DFT results

r²SCAN+rVV10 predicts that 4H-SiC(11-20) with 1.9 I per nm² adsorbed onto the initially bare surface (1.07 nm² cell) has a ⟨q_Bader⟩ before modification, surface Si sites taking up 1 added I of 2.76 e, a mean net atomic charge (Bader) after modification, surface Si with 1 added I neighbours of 2.73 e, an initial mean bond distance to back-bonded C neighbors, intact bonds, for surface Si that takes up 1 added I of 1.796 Å and an average length of the unbroken Si–C back bonds after surface modification, for surface Si atoms with 1 added I attached of 1.873 Å.

r²SCAN+rVV10 predicts that the ZrN(100) surface carrying 7.2 adsorbed bromine atoms per nm², with no adsorbates beforehand (0.84 nm² cell) has a ⟨q_Bader⟩ before modification, surface Zr sites taking up 1 added Br of 1.99 e, a mean net atomic charge (Bader) after modification, surface Zr with 1 added Br neighbours of 2.20 e, an initial mean bond distance to back-bonded N neighbors, intact bonds, for surface Zr that takes up 1 added Br of 2.268 Å and an average length of the unbroken Zr–N back bonds after surface modification, for surface Zr atoms with 1 added Br attached of 2.296 Å.